Simulation summary

* CdTe (Pbca): DFT-r2SCAN theoretical density 5.54 g/cc, energy above the lowest-energy combination of other phases 26 meV atom⁻¹, energy of cohesion 2.21 eV/atom [measured: CdTe (F-43m): cohesive energy = 2.06 eV per atom (heats of formation); CdTe (cubic, F-43m): density = 5.85 g/cm³]
* Pt<sub>3</sub>Ge<sub>5</sub> (P2<sub>1</sub>): DFT-r2SCAN theoretical density 11.00 g/cc, energy above the lowest-energy combination of other phases 10 meV atom⁻¹, energy of cohesion 4.93 eV/atom, DOS at the Fermi level 0.28 per eV per atom
* WMo<sub>2</sub>N<sub>3</sub> (P-62m): DFT-r2SCAN theoretical density 11.43 g/cc, energy above the lowest-energy combination of other phases 194 meV atom⁻¹, energy of cohesion 5.94 eV/atom, DOS at the Fermi level 0.51 per eV per atom
* In2TeS5 (P-3m1): r2SCAN+rVV10 theoretical density 3.84 g/cc, energy above the lowest-energy combination of other phases 206 meV atom⁻¹, energy of cohesion 3.17 eV/atom, DOS at the Fermi level 0.13 per eV per atom
* LaAgMgSe<sub>3</sub> (Pnma): DFT-r2SCAN theoretical density 5.95 g/cc, energy above the lowest-energy combination of other phases 50 meV atom⁻¹, energy of cohesion 4.15 eV/atom
* YMnO<sub>2</sub>(BO<sub>3</sub>) (P3): r2SCAN+U theoretical density 4.50 g/cc, energy above the lowest-energy combination of other phases 50 meV atom⁻¹
* Cr<sub>2</sub>Si (Pmmn): DFT-r2SCAN theoretical density 5.93 g/cc, energy of cohesion 3.98 eV/atom, DOS at the Fermi level 0.491 per eV per atom
* BaBi<sub>3</sub>Te<sub>3</sub>IF<sub>4</sub> (P3m1): r2SCAN+rVV10 theoretical density 7.29 g/cc, energy above the lowest-energy combination of other phases 245 meV atom⁻¹, energy of cohesion 3.44 eV/atom
* FeScSe<sub>3</sub> (C2/m): r2SCAN+rVV10 theoretical density 5.16 g/cc, energy above the lowest-energy combination of other phases 64 meV atom⁻¹, energy of cohesion 4.56 eV/atom, DOS at the Fermi level 0.25 per eV per atom
* K4Ag4BrF15 (Cm): DFT-r2SCAN theoretical density 3.79 g/cc, energy above the lowest-energy combination of other phases 40 meV atom⁻¹, energy of cohesion 3.05 eV/atom
* S<sub>4</sub>O<sub>4</sub> (Immm): r2SCAN+rVV10 theoretical density 2.10 g/cc, energy above the lowest-energy combination of other phases 204 meV atom⁻¹, energy of cohesion 3.56 eV/atom
* K<sub>3</sub>Mg<sub>3</sub>Mn<sub>2</sub>Zn<sub>7</sub>SbP<sub>8</sub> (Cm): DFT-r2SCAN theoretical density 3.64 g/cc, energy above the lowest-energy combination of other phases 34 meV atom⁻¹, energy of cohesion 2.78 eV/atom
* InZrSbO<sub>6</sub> (P4<sub>2</sub>nm): r2SCAN+rVV10 theoretical density 6.31 g/cc, energy above the lowest-energy combination of other phases 34 meV atom⁻¹, energy of cohesion 5.60 eV/atom
* RePdP<sub>2</sub> (Pnnm): r2SCAN+rVV10 theoretical density 9.50 g/cc, energy above the lowest-energy combination of other phases 126 meV atom⁻¹, energy of cohesion 5.23 eV/atom, DOS at the Fermi level 0.26 per eV per atom
* Zn<sub>2</sub>GeN<sub>2</sub> (P1): DFT-r2SCAN theoretical density 6.24 g/cc, energy above the lowest-energy combination of other phases 46 meV atom⁻¹, energy of cohesion 3.50 eV/atom, DOS at the Fermi level 0.07 per eV per atom
* Bi2GeSe4 (R-3m): r2SCAN+rVV10 theoretical density 7.08 g/cc, energy above the lowest-energy combination of other phases 27 meV atom⁻¹, energy of cohesion 3.21 eV/atom
* CaY2Po4 (Cmcm): r2SCAN+rVV10 theoretical density 7.04 g/cc, energy above the lowest-energy combination of other phases 52 meV atom⁻¹, energy of cohesion 4.34 eV/atom
* SrCrC<sub>2</sub> (P6<sub>3</sub>/mmc): DFT-PBEsol theoretical density 5.37 g/cc, energy above the lowest-energy combination of other phases 273 meV atom⁻¹, DOS at the Fermi level 0.32 per eV per atom
* Mn<sub>6</sub>Fe (C2/m): DFT-r2SCAN theoretical density 6.70 g/cc, energy above the lowest-energy combination of other phases 27 meV atom⁻¹, energy of cohesion 3.41 eV/atom, DOS at the Fermi level 0.62 per eV per atom
* NaSrTiRuO<sub>6</sub> (F-43m): DFT-r2SCAN theoretical density 5.09 g/cc, energy of cohesion 5.51 eV/atom, DOS at the Fermi level 0.053 per eV per atom
* LaVF<sub>7</sub> (P-1): r2SCAN+U+rVV10 theoretical density 4.10 g/cc, energy above the lowest-energy combination of other phases 8 meV atom⁻¹
* SrCu<sub>3</sub>O<sub>3</sub> (Amm2): DFT-r2SCAN theoretical density 4.95 g/cc, energy above the lowest-energy combination of other phases 96 meV atom⁻¹, energy of cohesion 4.38 eV/atom, DOS at the Fermi level 0.03 per eV per atom
* ZnAlN (Cc): DFT-r2SCAN theoretical density 4.78 g/cc, energy above the lowest-energy combination of other phases 79 meV atom⁻¹, energy of cohesion 4.29 eV/atom, DOS at the Fermi level 0.10 per eV per atom
* AgAlO<sub>3</sub> (Pmma): DFT-r2SCAN theoretical density 4.86 g/cc, energy above the lowest-energy combination of other phases 196 meV atom⁻¹, energy of cohesion 4.54 eV/atom